Computed values

monoclinic C₂₈H₂₂O₂S₄ in No. 14 by r2SCAN+D3(BJ) -> calculated band gap 1.2 eV